ωB97M-V/SMD//B3LYP-D4 predicts that the NH$_3$-assisted Si-Ge hydrolysis step in aqueous etching of SiGe (modeled by the SiH(OH)$_2$-GeH$_3$ cluster) (3 added explicit waters, c(etchant) = 1 mol/L, along the associative path) (remark: this method missed its lab check) has a reactant-complex free energy at 25 °C, referenced to the free reactants of 15.8 kJ/mol, an activation free energy ΔG‡ from the isolated reactants to TS1 at 25 °C (H transfer with formation of the Si-O bond) of 52.9 kJ/mol, a ΔG(INT1, adduct) at 25 °C relative to separated reactants of 40.3 kJ/mol, a Gibbs energy of the 2nd intermediate with respect to the infinitely separated reactants at 25 °C (bond ruptured, new group attached to the centre) of -8.1 kJ/mol, a Gibbs energy ΔG of transition state 3 (hydrogen transfer step) with respect to infinitely separated reactants at 25 °C of 11.0 kJ/mol and a ΔG$_{PC}$ relative to isolated reactants (T = 25 °C) of -76.3 kJ/mol.

ωB97M-V/SMD//B3LYP-D4 gives the aqueous oxidation of the Ge-H bond of GeH(SiH3)2-H (a cluster model of SiGe) by H2SO5 (3 further explicit waters, etchant at 1 mol/L, its parts already together, one-step oxidation) (remark: this method missed its lab check) a reactant-complex free energy at 25 °C, referenced to the free reactants of 33.5 kJ/mol and a ΔG$_{PC}$ relative to isolated reactants (T = 25 °C) of -352.3 kJ/mol.

r²SCAN-D4/SMD//B3LYP-D4 predicts that the aqueous cleavage of the Si-N bond of Si(NH2)3-NH2 (a cluster model of silicon nitride) by H3PO4 (4 further explicit waters, etchant at 1 mol/L, associative path) (remark: this method missed its lab check) has a reactant-complex free energy at 25 °C, referenced to the free reactants of -19.4 kJ/mol, a free energy of the Si–O bond-forming transition state TS1 relative to the isolated reactants at 25 °C of 1.1 kJ/mol, a ΔG(INT1, adduct) at 25 °C relative to separated reactants of -37.4 kJ/mol, a Gibbs free energy of TS2 (3 H transfers) relative to the separated reactants at 25 °C of -41.9 kJ/mol, a ΔG(IM2) relative to isolated reactants (adduct, T = 25 °C) of -91.0 kJ/mol and a ΔG(separated reactants → adduct IM3) at 25 °C of -83.1 kJ/mol.

PBE0-D3(BJ)/SMD//B3LYP-D4 gives the aqueous oxidation of the Si-Si bond of SiF3-SiH2CH3 (a cluster model of carbon-doped silicon) by HO2⁻ (3 extra explicit H2O, [etchant] = 1 M, multistep oxidation pathway) (remark: this method missed its lab check) a reactant-complex free energy at 25 °C, referenced to the free reactants of 20.5 kJ/mol, a ΔG(INT) vs. separated reactants (adduct, 25 °C) of -40.5 kJ/mol, a Gibbs free energy of TS2 (Si–O bond formation, Si–Si and O–O bond cleavage) relative to the separated reactants at 25 °C of -16.4 kJ/mol and a ΔG$_{PC}$ relative to isolated reactants (T = 25 °C) of -583.0 kJ/mol.

DLPNO-CCSD(T)/CBS//B3LYP-D4 plus ωB97M-V/SMD solvation predicts that acid hydrolysis of the Si–O bond in the SiO$_2$ cluster model Si(OH)$_2$F-OSi(OH)$_3$ by aqueous H$_3$O⁺ (no added explicit waters, c(etchant) = 1 mol dm⁻³, via an associative pathway) (remark: this method missed its lab check; with so few waters the separated reactants lie too high, so the etchant seems too reactive) has a reactant-complex free energy at 25 °C, referenced to the free reactants of -5.2 kJ/mol, an activation free energy ΔG‡ from the isolated reactants to TS1 at 25 °C (H transfer with formation of the Si-O bond) of 92.5 kJ/mol, a ΔG(INT) vs. separated reactants (adduct, 25 °C) of 62.4 kJ/mol, a ΔG(TS2, Si–O cleavage + H transfer) vs. separated reactants at 25 °C of 81.7 kJ/mol and a ΔG$_{PC}$ relative to isolated reactants (T = 25 °C) of 46.6 kJ/mol.

r²SCAN-D4/SMD//B3LYP-D4 gives the aqueous cleavage of the Hf-O bond of Hf(OH)$_3$-OY(OH)$_2$(H$_2$O) (a cluster model of doped or mixed HfO$_2$) by HF (3 extra explicit H2O, [etchant] = 1 M, incoming ligand coordinates to the metal first) (remark: this method missed its lab check; includes the metal's uptake of water; the metal may hold too few waters; forms with a further bridge, which can be much lower, were left out) a reactant-complex free energy at 25 °C, referenced to the free reactants of -116.2 kJ/mol, a ΔG(TS2, Hf–O cleavage + H transfer) vs. separated reactants at 25 °C of -99.5 kJ/mol and a ΔG$_{PC}$ relative to isolated reactants (T = 25 °C) of -126.4 kJ/mol.

ωB97M-V/SMD//B3LYP-D4 gives the reaction in which HF cleaves the Ti–N bond of Ti(OH)$_3$-NH$_2$, a model fragment of an oxidised titanium nitride surface, in an aqueous medium (3 extra explicit H2O, [etchant] = 1 M, incoming ligand coordinates to the metal first) (remark: this method missed its lab check; includes the metal's uptake of water; the metal may hold too few waters) a reactant-complex free energy at 25 °C, referenced to the free reactants of -24.7 kJ/mol, a free energy of the Ti–F bond-forming transition state TS1 relative to the isolated reactants at 25 °C of -1.4 kJ/mol, a G$_{rel}$ of the intermediate after coordination of a new non-water ligand to the metal and before bond cleavage (25 °C, reference: separated reactants) of -50.9 kJ/mol and a relative free energy of TS2 at 25 °C (Ti-N cleavage, separated reactants taken as zero) of -18.0 kJ/mol.

ωB97M-V/SMD//B3LYP-D4 predicts that the aqueous oxidation of the Si-Si bond of Si(NH2)3-SiH3 (a cluster model of silicon-rich nitride) by HO2⁻ (3 further explicit waters, etchant at 1 mol/L, multistep oxidation) (remark: this method missed its lab check) has a reactant-complex free energy at 25 °C, referenced to the free reactants of 20.0 kJ/mol, a free energy of the Si–O bond-forming transition state TS1 relative to the isolated reactants at 25 °C of 37.4 kJ/mol, a ΔG(INT) vs. separated reactants (adduct, 25 °C) of 21.0 kJ/mol, a Gibbs free energy of TS2 (Si–O bond formation, Si–Si and O–O bond cleavage) relative to the separated reactants at 25 °C of 31.3 kJ/mol and a ΔG$_{PC}$ relative to isolated reactants (T = 25 °C) of -544.9 kJ/mol.

DLPNO-CCSD(T)/CBS//B3LYP-D4 plus ωB97M-V/SMD solvation predicts that aqueous-phase scission of the indium–phosphorus bond in In(OH)$_2$(H$_2$O)-PH$_2$ (a molecular model for InP) by HCl (microsolvated by 3 additional H2O, c(preassociated etchant) = 1 mol/L, entering ligand first adds to the metal center) (remark: this method missed its lab check; includes the metal's uptake of water; the metal may hold too few waters) has a reactant-complex free energy at 25 °C, referenced to the free reactants of -53.0 kJ/mol and a Gibbs free energy of the first transition state (In-Cl bond formation and In-O bond cleavage) relative to the separated reactants at 25 °C of -36.5 kJ/mol.

ωB97M-V/C-PCM//B3LYP-D4 gives the breaking of the Ta-O bond in a cluster model of Ta$_2$O$_5$, TaO(OH)$_2$-OTaO(OH)$_2$, on reaction with OH⁻ in the aqueous phase (hydrolysis reaction, 3 additional explicit waters, etchant concentration 1 mol/L) (remark: this method missed its lab check; includes the metal's uptake of water; the metal may hold too few waters; forms with a further bridge, which can be much lower, were left out) a reactant-complex free energy at 25 °C, referenced to the free reactants of -197.3 kJ/mol, a transition-state Gibbs energy with respect to the separated reactants (Ta–O scission, 25 °C) of -141.2 kJ/mol and a ΔG$_{PC}$ relative to isolated reactants (T = 25 °C) of -143.7 kJ/mol.

ωB97M-V/SMD//B3LYP-D4 gives the aqueous cleavage of the Ge-O bond of Ge(GeH3)2(OH)-OGeH3 (a cluster model of germanium's native oxide) by H2O2 (keeping its O-O bond) (3 added explicit waters, c(etchant) = 1 mol/L, along the associative path) (remark: this method missed its lab check) a reactant-complex free energy at 25 °C, referenced to the free reactants of 15.8 kJ/mol, a ΔG(INT1, adduct) at 25 °C relative to separated reactants of 89.3 kJ/mol, a ΔG(IM2) relative to isolated reactants (adduct, T = 25 °C) of 81.2 kJ/mol, a TS3 free energy relative to infinitely separated reactants (Ge–O scission with 2 H transfers, T = 25 °C) of 90.5 kJ/mol and a ΔG$_{PC}$ relative to isolated reactants (T = 25 °C) of 22.0 kJ/mol.

ωB97M-V/C-PCM//B3LYP-D4 gives the SiHF$_2$-SiH$_3$ silicon model cluster with its Si-Si bond oxidized by H$_2$O$_2$ + F⁻ in aqueous solution (3 extra explicit H2O, preassociated etchant at 1 mol/L, multistep oxidation) (remark: this method missed its lab check) a reactant-complex free energy at 25 °C, referenced to the free reactants of 13.2 kJ/mol, a ΔG(INT1, adduct) at 25 °C relative to separated reactants of 7.7 kJ/mol, a Gibbs free energy of TS2 (3 H transfers) relative to the separated reactants at 25 °C of 35.4 kJ/mol, a ΔG(IM2) relative to isolated reactants (adduct, T = 25 °C) of 1.0 kJ/mol, a Gibbs energy of the third transition state relative to the separated reactants (Si-O forms, Si-Si breaks, O-O breaks and 3 H transfers, 25 °C) of 35.3 kJ/mol and a ΔG$_{PC}$ relative to isolated reactants (T = 25 °C) of -571.2 kJ/mol.

r²SCAN-D4/SMD//B3LYP-D4 predicts that H$_3$O⁺-promoted hydrolysis of the Si–H bond of SiH$_3$-H in aqueous acid (1 M etchant, +3 explicit H2O, direct reaction, no adduct formed) (remark: this method missed its lab check; probably too high, as the hydronium must stay beside the bond) has a reactant-complex free energy at 25 °C, referenced to the free reactants of 30.4 kJ/mol, a G(TS) − ΣG(isolated reactants) at 25 °C for Si–O formation and Si–H scission with transfer of 3 H of 116.9 kJ/mol and a ΔG$_{PC}$ relative to isolated reactants (T = 25 °C) of -20.8 kJ/mol.

LC-ωPBE-D3(BJ)/SMD//B3LYP-D4 predicts that aqueous-phase scission of the silicon–oxygen bond in Si(OH)$_3$-OSi(OH)$_3$ (a molecular model for SiO$_2$) by H$_3$PO$_4$ (no added explicit waters, c(etchant) = 1 mol dm⁻³, via an associative pathway) (remark: this method missed its lab check) has a reactant-complex free energy at 25 °C, referenced to the free reactants of -4.9 kJ/mol, an activation free energy ΔG‡ from the isolated reactants to TS1 at 25 °C (H transfer with formation of the Si-O bond) of 72.7 kJ/mol, a ΔG(INT) vs. separated reactants (adduct, 25 °C) of 65.0 kJ/mol and a ΔG$_{PC}$ relative to isolated reactants (T = 25 °C) of 17.6 kJ/mol.

ωB97M-V/C-PCM//B3LYP-D4 predicts that the splitting of the silicon–hydrogen bond of Si(SiH$_3$)$_3$–H (a cluster mimicking silicon) by HF dissolved in water (1 further explicit water, etchant at 1 mol/L, direct path with no adduct) (remark: this method missed its lab check) has a reactant-complex free energy at 25 °C, referenced to the free reactants of 29.7 kJ/mol, a G(TS) − ΣG(isolated reactants) at 25 °C for Si–F formation and Si–H scission with transfer of 2 H of 170.5 kJ/mol and a ΔG$_{PC}$ relative to isolated reactants (T = 25 °C) of -29.0 kJ/mol.

ωB97M-V/SMD//B3LYP-D4 gives the breaking of the Si-O bond in a cluster model of SiO$_2$, Si(OSiH$_3$)(OH)$_2$-OSiH$_3$, on reaction with HF$_2$⁻ in the aqueous phase (no added explicit waters, c(etchant) = 1 mol dm⁻³, via an associative pathway) (remark: this method missed its lab check; with so few waters the separated reactants lie too high, so the etchant seems too reactive) a reactant-complex free energy at 25 °C, referenced to the free reactants of -5.1 kJ/mol, a free energy of the Si–F bond-forming transition state TS1 relative to the isolated reactants at 25 °C of 26.1 kJ/mol, a ΔG(INT) vs. separated reactants (adduct, 25 °C) of 13.4 kJ/mol, a ΔG(TS2, Si–O cleavage + H transfer) vs. separated reactants at 25 °C of 31.5 kJ/mol and a ΔG$_{PC}$ relative to isolated reactants (T = 25 °C) of 3.1 kJ/mol.